[transition-state theory on ωB97M-V//r²SCAN+rVV10] a-Al2O3 (7.2 OH/nm²), reaction O-H* + AsH3 → O-AsH2* + H2, 10 Pa gas pressure, 1.11 nm² cell (remark: not checked against measurements; a product has no bond to the surface, and might desorb; includes a surface proton's move; one patch of a glass that a learned potential made; the slab has a lower form): log10 of the desorption rate constant of the gaseous product in s⁻¹ at 250 °C = 12.9
[RPBE//rev-vdW-DF2] elementary step Pt(CH3)2* + * → Pt(CH2)(CH3)* + H* on Pt(111) (remark: this method puts whole depositions too far uphill): ΔrE for separately adsorbed species = -0.09 eV
[HSE06 on r²SCAN geometries] a-In-Zn-O (cation ratio In:Zn = 1:1), Zn atom (neighbours O at 1.94, 1.95, 1.97 and 2.03 Å; nearest metal Zn at 2.82 Å; 4.09 Å from the defect) at interstitial H (charge 0; as H on metal; nearest metals Zn at 1.7 Å, In at 2.1 Å, Zn at 2.4 Å, Zn at 2.9 Å and In at 3.0 Å) (remark: a learned potential made the glass; the structure isn't a minimum in HSE06; this form is never the stable one in HSE06): s-orbital spin population in the atom's PAW sphere = 0.001 electrons, spin-up minus spin-down p occupancy of the atom's PAW sphere = 0.004 electrons, d spin density integrated over the atom's PAW sphere = 0.005 electrons
[r2SCAN] Nb [Im-3m], H trapped at a vacancy, vacancies in equilibrium, under 1 bar of H2, if no compound forms (remark: not checked against measurements): log10 of the hydrogen solubility (atoms per host atom) at 100 °C = -29.6, log10 of the hydrogen solubility (atoms per host atom) at 400 °C = -17.5, log10 of the hydrogen solubility (atoms per host atom) at 800 °C = -11.8
[ωB97M-V//ωB97X-D3(BJ)] gaseous HfCl2, name: hafnium dichloride: positive-ion energy change on relaxing from the neutral's geometry = -0.59 eV, E(anion, optimized) − E(anion, neutral geometry) = -0.09 eV
[transition-state theory on r²SCAN+rVV10] methylated a-SiO2 (SiOCH model) with 2.8 Si-CH3 and 1.4 OH per nm², reaction O-H* + Ru(chd)(CO)3 → O-Ru(CO)3(chd·H)* (Ru(chd)(CO)3 = tricarbonyl(1,3-cyclohexadiene)ruthenium), 10 Pa gas pressure, 1.45 nm² cell (remark: this method missed its lab check on sticking probabilities; one patch of a glass that a learned potential made; the product can fall back, so it assumes a further step that takes 1 s; the slab may have a lower form): log10 of the net turnover frequency in s⁻¹ at 150 °C, neglecting competing reactions = -11.4, log10 of the net turnover frequency in s⁻¹ at 250 °C, neglecting competing reactions = -12.2, log10 of the net turnover frequency in s⁻¹ at 350 °C, neglecting competing reactions = -12.7, log10 of the net turnover frequency in s⁻¹ at 450 °C, neglecting competing reactions = -13.1
[r2SCAN] amorphous phase of InGaZnO4 (3 K/ps quench), O atom (bonded to 2 In and 1 Ga; 3.55 Å from the defect) at interstitial H (charge -1; as a hydroxyl; nearest metals Ga at 2.4 Å, Zn at 2.5 Å, Zn at 2.9 Å, Zn at 2.9 Å and Ga at 3.1 Å) (remark: such values missed their lab check; a learned potential made the glass; metals trap two of the electrons, and in HSE06 such forms are almost never as stable as charge +1): ¹⁷O QCC (C_Q) = 4.38 MHz, quadrupolar asymmetry parameter ηQ = 0.62
[r²SCAN+rVV10] polar orthorhombic ZrO2 containing Si on 6.25% of cation sites and uncompensated V_O on 1.56% of O sites, zero stress, single Zr30Si2O63 SQS cell, homogeneous polarization switching with polar and spacer layers interchanged (remark: not checked against measurements): ΔEsw (switching barrier) = 31.8 meV per formula unit, total energy change on polarization reversal with the dopant configuration frozen = 25.6 meV per formula unit, ferroelectric polarization Ps along c, half of the total reversal 2P_s = 41.7 μC cm⁻²
[CCSD(T)//ωB97X-D3(BJ)] gas-phase WO2(NH2) fragmentation yielding WO2 and NH2 (remark: not checked against measurements): energy required to break the bond at T = 0 K = 4.55 eV
[HSE06 on r²SCAN geometries] GaN [P63mc], wurtzite structure, under a constant hydrostatic pressure of 4 GPa, in shear on (0001) along [1-100], other stresses relaxed, stress and strain counted from the hydrostatic state (remark: on a coarse k-mesh that may miss the band edges): Eg at the highest stress reached with r2SCAN = 2.11 eV
[r²SCAN+rVV10] Co monomer at an A step (square microfacet) on Al(111) (remark: the adatom is metastable, as it's lower once it enters or rearranges the surface): E_step − E_terrace (adatom at the lower step edge) = -1.332 eV
[harmonic transition-state theory on rev-vdW-DF2] the reaction SiFI2* → SiFI* + I* on Si-terminated TaSi2(10-12) (remark: this method missed its lab check on barriers; the surface itself rearranges): base-10 logarithm of the per-site reverse rate constant in s⁻¹ at 300 °C and unit coverages = 8.8
[RPBE on rescaled PBEsol geometries] Ru [P63/mmc], step along [0001] on the (10-10) surface, unreconstructed, terrace ending in a close pair of planes, one layer high, from the vicinal (2-1-10) surface with terraces 4.0 Å wide, second lowest-energy edge termination in PBEsol, whose least coordinated atom is Ru with 5 neighbours (remark: the same calculation in r2SCAN+rVV10 missed its lab check): energy to form one repeat length of step edge = 1021 meV, formation energy per unit length of step edge = 237.4 meV/Å
[harmonic transition-state theory on RPBE//rev-vdW-DF2] Al(CH3)2Cl + TiBr4 → Al(CH3)2BrCl + TiBr3 reaction with all species adsorbed on Al-terminated Al3Ti(110) (remark: an adsorbate has partly split; the program warned about an electronic state; only an estimate, as no saddle converged): log10 of the forward rate constant in s⁻¹ at 200 °C, per site at unit coverages = 8.2, log10 of the forward rate constant in s⁻¹ at 300 °C, per site at unit coverages = 9.1, log10 of the forward rate constant in s⁻¹ at 400 °C, per site at unit coverages = 9.8
[r2SCAN] non-crystalline In–Ga–Zn oxide with [In]:[Ga]:[Zn] = 1:2:1, O atom (bonded to 1 Ga and 2 Zn; to 1 In, 1 Ga and 2 Zn without the defect; 2.63 Å from the defect) at interstitial H (charge +1; as a hydroxyl; nearest metals Ga at 2.5 Å, In at 2.7 Å, Zn at 2.7 Å, In at 2.9 Å and Ga at 2.9 Å) (remark: such values missed their lab check; a learned potential made the glass; the sign means little, as η is near 1): ¹⁷O QCC (C_Q) = 2.50 MHz, quadrupolar asymmetry parameter ηQ = 0.95
[PBEsol + Landauer transport] C54 TiSi2(001) / 4 atomic planes of W2N (fcc metal with ordered N in half of its octahedral holes)(001) / C54 TiSi2(001) junction, layers given bottom to top with 7, 8 and 7 surface cells, strained no more than 2.5%, close-packed directions each rotated from the preceding crystal's by 14° then 14°, cell chosen with a < b < c (remark: the same calculation in r2SCAN missed its lab check on sharp joins of pure metals; an idealized interface; a layer is distorted or partly rebuilt): AR = 4.39 fΩ m², ⟨R⟩, average electron reflection probability = 69.9 %, conductance per area from the Landauer formula = 0.1593 ×10¹⁵ S/m²
[r2SCAN] ordered Ge0.25Si0.75 [No. 115], Li atom occupying a Si lattice site, ordered alloy, Wyckoff 2g, site coordination 2 Si + 2 Ge, d_avg = 2.38 Å (remark: may be far off, from a poor partition): Q_Bader(Li), q = 0 = 0.83 e, Q_Bader(Li), q = -2 = 0.81 e
[transition-state theory on rev-vdW-DF2//r²SCAN+rVV10] amorphous HfO2 with 6.7 OH per nm², reaction C3H9OSi* + H* → C3H10OSi at a full inhibitor layer of (diethylamino)trimethylsilane (bound by SiMe3(NEt2) + H* → SiC3H9* + C4H11N; 2.5 per nm²), 1.19 nm² cell (remark: r2SCAN+rVV10 missed its lab check on layers' densities and losses; one patch of a glass that a learned potential made): Arrhenius activation energy of the forward reaction at 250 °C = 1.09 eV, log10 k_fwd (k_fwd in s⁻¹) at 250 °C = 3.0, log10 of the rate constant of the reverse reaction in s⁻¹ at 250 °C = 11.8, Ea,des of the gaseous product at 250 °C (Arrhenius) = 0.70 eV, log10 of the desorption rate constant of the gaseous product in s⁻¹ at 250 °C = 11.3
[rev-vdW-DF2//r²SCAN+rVV10] monoclinic ZrO2(-111), hydroxylated (4.5 bridging OH per nm²), reaction Ru(tmm)(CO)3 → RuC7H6O3* (in which its C bonds to the surface's O; Ru(tmm)(CO)3 = tricarbonyl(trimethylenemethane)ruthenium), cell footprint 1.33 nm² (remark: r2SCAN+rVV10 missed its lab check on barriers): reaction barrier from the adsorbed state = 0.74 eV, ETS − E(separated reactants) = 0.16 eV
[LDA] polar Pca2₁ ZrO2 containing Be on 3.12% of cation sites together with compensating O-site vacancies on 1.56% of O sites, biaxially strained (-2%) (001) film, one Zr31BeO63 special quasi-random supercell, monodomain state, direction 1 the long axis and direction 3 the polar axis, with P measured from fluorite (remark: not checked against measurements): second-order elastic constant C44 = 81 GPa, second-order elastic constant C55 = 86 GPa, second-order elastic constant C66 = 128 GPa
[r²SCAN with HSE06 band edges] diamond cubic Si [Fd-3m], Er on Si's site, with the pure elements as reservoirs (remark: not converged with the cell's size; the guest's 4f shell is frozen; not checked against measurements): defect formation energy with EF halfway between the VBM and CBM = 2.46 eV, stable charge state q at midgap EF = 0.00 e
[r²SCAN+rVV10] SiPh(OMe)3 adsorbed on amorphous Si3N4 with 4.3 NH2 and 4.3 NH per nm², non-dissociative adsorption, θ = 0.43 nm⁻² (remark: not checked against measurements; one small patch, and a learned potential made the glass; the surface is metastable, as it has a lower form): binding energy to the surface (negative if bound) = -1.05 eV
[transition-state theory with Eckart tunneling on ωB97M-V//ωB97X-D3(BJ)] MoOCl3 + BH3 → MoH(O)Cl2 + BH2Cl (gas-phase ligand exchange) (remark: not checked against measurements; in ωB97M-V at 300 °C it's limited by collisions, so only an upper bound; overstated, as the saddle lies below the reactants): log10 k at 100 °C (high-pressure limit, k in cm³ molecule⁻¹ s⁻¹) = -9.2, log10 k at 200 °C (high-pressure limit, k in cm³ molecule⁻¹ s⁻¹) = -9.2, log10 k at 300 °C (high-pressure limit, k in cm³ molecule⁻¹ s⁻¹) = -9.4, log10 k at 400 °C (high-pressure limit, k in cm³ molecule⁻¹ s⁻¹) = -9.9
[ωB97M-V/SMD//B3LYP-D4] fourth intermediate in the aqueous cleavage of the Si-N bond of Si(NHSiH3)2F-NHSiH3 (a cluster model of silicon nitride) by water (helped by H3PO4), 3 further explicit waters, etchant at 1 mol/L, associative path; at this point: adduct: Si-N WBO (bond to leaving group) = 0.47, intrinsic atomic orbital (IAO) charge on the Si center = 1.78 e, leaving N atom charge (IAO) = -0.92 e
[PBE0-D3(BJ)//ωB97X-D3(BJ)] pre-reactive complex for the protonolysis reaction CuI + N2H4 → Cu(NH2NH) + HI in the gas phase, multiplicity = 1 (remark: not checked against measurements): enthalpy relative to the separated reactants at 298 K = -147.0 kJ/mol
[r²SCAN+rVV10] amorphous SiOCN with 11% H (modelled as Si40O40N18C10H14), reaction Si-C + HF → Si-F + H-C of one molecule with one Si-C bond, at one 1.86 Å bond picked as typical, with the attacked Si bonded to 2 O, 1 N and 1 C, and the leaving C to 2 H and 2 Si at angles of 109°, 110° and 112° to the bond, in the product (remark: the glass is a bond-switching model): Si···C separation of the attacked centre and the leaving atom = 3.16 angstrom, Si–F distance (attacked atom to the molecule's F) = 1.62 angstrom, distance of the transferred hydrogen atom from the molecule's fluorine atom = 2.11 angstrom, r(leaving C···transferred H) = 1.08 angstrom
[HSE06] interstitial H near the interface of Si4O5N2 on Si(001), 5.5 Å into the Si from interface 1, bonded to 2 Si at charge +1, bonded to 1 Si at charge -1 (remark: one site in one model; its depth differs with its charge): net spin magnetic moment in charge state -1 = 0.00 μ_B, nearest-neighbor distance of the H atom, to Si, charge state -1 = 1.665 angstrom, Q(H) from IAO analysis, charge state -1 = -0.24 e
[PBE0-D3(BJ)/SMD//B3LYP-D4] aqueous cleavage of the Si-O bond of SiF3-OSi(CH3)3 (a cluster model of a silylated oxide or low-k film) by water (helped by H3PO4), 1 M etchant, 3 more waters treated explicitly, associative channel (remark: this method missed its lab check; in ωB97M-V/SMD it lies below a neighboring minimum, so is no barrier from that side): Gibbs energy ΔG of transition state 2 (transfer of hydrogen) relative to the infinitely separated reactants at 25 °C = 22.8 kJ/mol
[HSE06] tetragonal (P42/nmc) Hf0.5Zr0.5O2 with Ga on 12.5% of the cation sites and compensating vacancies on 3.12% of the O sites, stress-free, one quasi-random Hf14Zr14Ga4O62 cell (remark: not checked against measurements; the tetragonal cell is distorted, and is tetragonal only on average): calculated band gap (counting any defect levels) = 5.42 eV
[optB88-vdW//r²SCAN+rVV10] W (110), bare, HfCl4 adsorbed on a full inhibitor layer of bis(dimethylamino)dimethylsilane (bound by SiMe2(NMe2)2 → SiC4H12N* + C2H6N*; 1.3 per nm²), less one molecule per cell,, cell footprint 1.48 nm² (remark: not checked against measurements): adsorption energy of the intact molecule, negative when bound = -2.58 eV
[TASK] interstitial H near the interface of Si3N4 with Al0.25Ga0.75N of either polarity, z = 5.8 Å into the Al0.25Ga0.75N from interface 2, Al0.25Ga0.75N N face (000-1) against Si3N4, coordination 1 N (q = +1) and 3 Al (q = -1) (remark: one site in one model; shallow levels aren't counted; its depth differs with its charge): preferred charge state in the p-type limit (Fermi level at the Al0.25Ga0.75N VBM) = 1 e, stable charge q at the Al0.25Ga0.75N conduction-band edge Fermi level position = -1 e
[CCSD(T)//ωB97X-D3(BJ)] gaseous SiF3O, name: trifluorosiloxy radical (remark: not checked against measurements): IP_vert = 13.77 eV, VEA = 3.73 eV, EA_ad = 4.47 eV, negative-ion vertical detachment energy = 5.25 eV